KBaCrS4 (potassium barium chromium sulfide) [P21/m] by DFT-HSE06 => calculated Eg 0.92 eV
Ba2AuZnN (barium gold zinc nitride) [P21/m] by r²SCAN+rVV10 => Ba 5p PDOS per atom integrated over occupied states 6.0, EF-referenced center of mass of the occupied Ba 5p partial DOS -13.75 eV, Au 5d PDOS per atom integrated over occupied states 9.8, EF-referenced center of mass of the occupied Au 5d partial DOS -4.77 eV, Zn 3d PDOS per atom integrated over occupied states 10, EF-referenced center of mass of the occupied Zn 3d partial DOS -7.48 eV
Ca2PdP2 (calcium palladium phosphide) [C2/m] by DFT-r2SCAN => real part of the dielectric function at 633 nm 9.3, imaginary part of the dielectric function at 633 nm 8.7
intermetallic Ba2ZnSn3 [Fmmm] by DFT-r2SCAN => nearest-neighbour Zn–Sn distance 2.60 Å, nearest-neighbour Ba–Sn distance 3.72 Å
intermetallic AuInGa4 [C2/m] by DFT-r2SCAN => CIELAB lightness L* 92, CIELAB red-green coordinate a* 1, CIELAB yellow-blue coordinate b* 0.00, metric chroma C*ab 1
MnAuZn2 [Fm-3m] by DFT-r2SCAN => N(EF) with SOC 0.27 per eV per atom
C24H16O4 [C2] by DFT-HSE06 => calculated minimum vertical gap between the valence and conduction bands 3.72 eV, calculated Eg (with SOC) 3.70 eV
CaNi4As2 (calcium nickel arsenide) [P42/mnm] by DFT-r2SCAN (remark: metallic, and in good metals electrons carry most of the heat) => B/G 2.16, longitudinal acoustic velocity 5.63 km s⁻¹, transverse sound velocity 3.01 km s⁻¹, average speed of sound 3.37 km s⁻¹, θD 416 K, minimum lattice thermal conductivity κ_min 1.1 W/(m K)
intermetallic YNi2Ga3 [P6/mmm] by DFT-r2SCAN => average volume per atom 15.4 Å^3/atom
Cs3Pb2I5Br2 [I4/mmm] by r²SCAN+rVV10 => average volume per atom 49.4 Å^3/atom
C2H18F6N8O2Si [P-1] by r²SCAN + SOC => Eg (r2SCAN+SOC) 5.77 eV
intermetallic LaAuSn2 [Immm] by DFT-r2SCAN => mean Bader atomic volume of lanthanum 24.7 Å^3, mean Bader atomic volume of gold 26.6 Å^3, mean Bader atomic volume of tin 27.1 Å^3